[r²SCAN with HSE06 band edges] MgAs4 [No. 92], point defect Sn_As, site 8b at 0.07 0.68 0.8: emission width at 300 K (electron capture at charge 0) = 0.23 eV